DFT results

Task: estimate the r²SCAN result for TaVCo₂Ge₂ (No. 6).
Answer: band gap Eg neglecting spin-orbit coupling (r2SCAN) 1.00 eV